DFT results

crystal & space group & theory & result & experimental value \\
\hline
Sr2ZrNbO6 & I4/m & AM05 & energy of formation -3.24 eV per atom & - \\
tetramanganese nitride (Mn$_4$N) & Pm-3m & AM05 & density of states within about 0.2 eV of the Fermi level 0.974 states/eV per atom; spin polarisation near the Fermi level 58.64 %; largest spin moment on one atom 2.438 μB & ordered moment 0.9 μB (for Mn, face-centre site) \\